{"formula": "NbSiAs(100) slab", "sg": "P4/nmm", "case": "7.0-Å-thick slab", "xc": "PBE+SOC", "D(E) averaged from about 0.2 eV below to about 0.2 eV above E_F [states/eV per atom]": 0.597}
{"formula": "Na2ClBr(10-10) slab", "sg": "R-3m", "case": "10.8-Å-thick slab", "xc": "HSE03", "computed minimum direct energy gap [eV]": 3.771}
{"formula": "Ag2Cu3Cl4Br", "sg": "R3m", "case": "(11-20) surface, 7.9 Å film", "xc": "PBE", "ionization potential (IP) [eV]": 5.39}
{"formula": "InSc2YN4", "sg": "I-4m2", "case": "lead dopant on a scandium site (site 2 of 2), 1-in-8 replacement", "xc": "MACE-MPA-0 (machine-learned potential)", "ΔE_sub [eV]": 6.40}
{"formula": "InSbSe2Te", "case": "2D sheet", "xc": "PBEsol", "remark": "doubtful", "ionization potential (IP) [eV]": 5.64}
{"formula": "InBP2", "sg": "P3m1", "case": "cadmium dopant on an indium site, 1-in-9 replacement", "xc": "r²SCAN", "a [Å]": 3.612, "unit cell dimension c [Å]": 6.347, "average bond length at the dopant site (4 nearest neighbors) [Å]": 2.460, "change in average atomic volume [%]": -1.125}
{"formula": "FeCoB", "sg": "Fmmm", "xc": "PBEsol", "near-E_F spin polarization [%]": -21.16, "largest on-site spin moment [μ_B]": 1.849}
{"formula": "AlScGa6In4N12", "sg": "Cm", "xc": "LDA", "remark": "doubtful: it includes the strain energy of another functional's geometry", "enthalpy of formation [eV/atom]": -0.63}
{"formula": "SnTaBa2O6", "sg": "P4/mmm", "case": "neutral vacancy on the barium sublattice (site 2 of 3), simulation box of 40 atoms", "xc": "PBEsol", "avg. 1NN radial relaxation around the defect (+ outward, − inward) [Å]": 0.029, "greatest distance moved by any host atom [Å]": 0.092}
{"formula": "CuO", "sg": "P42/mmc", "case": "(101) surface, 5.0 Å film", "xc": "PBEsol", "surface formation energy [J/m2]": 0.61}
{"formula": "scandium chloride", "sg": "R-3", "case": "2D sheet, 3-layer", "xc": "r2SCAN+D3(BJ)", "computed E_gap [eV]": 4.25}
{"formula": "MgSiN2", "sg": "R3m", "case": "(11-20) surface, 7.7 Å film", "xc": "HSE06@PBE", "ionization potential (IP) [eV]": 5.70}
{"formula": "SnPbSSe(11-20) slab", "sg": "R3m", "case": "4.3-Å-thick slab", "xc": "PBE", "surface formation energy [J/m2]": 0.13}
{"formula": "beta-silicon nitride", "sg": "P6_3/m", "case": "neutral nitrogen self-interstitial, simulation box of 28 atoms", "xc": "PBEsol", "total magnetic moment per cell [μ_B]": 1, "largest on-site spin moment [μ_B]": 0.286}
{"formula": "A-lanthana", "case": "yttrium dopant on a lanthanum site, 1-in-12 replacement", "xc": "PET-OMat-S (machine-learned potential)", "ΔE_sub [eV]": -0.05}
{"formula": "rhombohedral bismuth ferrite", "case": "neutral vacancy on the bismuth sublattice, relative to the pure elements, supercell of 30 atoms", "xc": "r2SCAN+rVV10", "remark": "doubtful: it includes the strain energy of another functional's geometry", "ΔE_f [eV]": 5.40}
{"formula": "Pt4GeSi3", "sg": "Pm", "xc": "PET-OMAD-S (machine-learned potential)", "enthalpy of formation [eV/atom]": -0.68}
{"formula": "Nb2TiCN2", "sg": "P-3m1", "xc": "PBE", "D(E) averaged from about 0.4 eV below to about 0.4 eV above E_F [states/eV per atom]": 0.436}
{"formula": "FeNbSe4", "sg": "Cm", "case": "sheet, 1 layer", "xc": "LDA", "remark": "doubtful: it includes the strain energy of another functional's geometry", "enthalpy of formation [eV/atom]": -0.59}
{"formula": "HfSeS", "sg": "P3m1", "case": "2D sheet, 3-layer", "xc": "HSE06@PBE", "remark": "doubtful", "conduction band minimum below the vacuum level [eV]": 4.66}
{"formula": "Ag2Cu2Al", "sg": "R3m", "case": "(11-20) surface, 7.0 Å film", "xc": "MACE-MPA-0 (machine-learned potential)", "surface formation energy [J/m2]": 0.92}
{"formula": "sodium chromate", "sg": "Cmcm", "xc": "HSE06", "remark": "doubtful", "computed widest DOS gap near the Fermi level E_F [eV]": 4.152, "computed highest occupied to lowest unoccupied eigenvalue gap [eV]": 4.152}
{"formula": "IrCoW", "sg": "Imma", "xc": "PET-OMat-S (machine-learned potential)", "Debye temperature from elastic constants [K]": 383.9}
{"formula": "diphosphorus trisulfide", "sg": "P-1", "case": "2D sheet, 2-layer", "xc": "PBE+D3(BJ)", "computed E_gap [eV]": 1.98}
{"formula": "beta-manganese pyrovanadate(010) slab", "case": "8.5-Å-thick slab", "experiment": "Mn2V2O7 (phase not stated): ionisation energy 5.5 eV (film, UPS)", "xc": "r²SCAN", "ionization potential (IP) [eV]": 5.25}
{"formula": "Na2SeO4", "sg": "Fddd", "case": "neutral Na-on-Se antisite, 28-atom cell", "xc": "PBEsol", "total magnetic moment per cell [μ_B]": 5, "largest on-site spin moment [μ_B]": 1.027}
{"formula": "Ru2NbTi", "sg": "P4/mmm", "xc": "PBEsol", "D(E) averaged from about 0.2 eV below to about 0.2 eV above E_F [states/eV per atom]": 0.764}
{"formula": "nickel monosilicide(010) slab", "sg": "Pmmn", "case": "9.8-Å-thick slab", "xc": "vdW-DF2", "D(E) averaged from about 0.2 eV below to about 0.2 eV above E_F [states/eV per atom]": 0.377}
{"formula": "Sn2SiGeO8", "sg": "Pmmm", "xc": "r²SCAN", "mean atomic volume [Å³ per atom]": 10.4}
{"formula": "MoWGeSi3", "sg": "Pm", "xc": "r2SCAN+rVV10", "D(E) averaged from about 0.4 eV below to about 0.4 eV above E_F [states/eV per atom]": 0.120}
{"formula": "alpha-GeTe", "sg": "R3m", "case": "(11-20) surface, 8.3 Å film", "xc": "PBEsol", "surface formation energy [J/m2]": 0.32}
{"formula": "Mo4Cu4NaK3N8", "sg": "I-4m2", "xc": "PET-OMAD-S (machine-learned potential)", "remark": "doubtful: the cell and its end members may not have kept one structure", "E_mix (ref. KCuMoN2 and NaCuMoN2, both P-4m2) [meV/atom]": 4.352}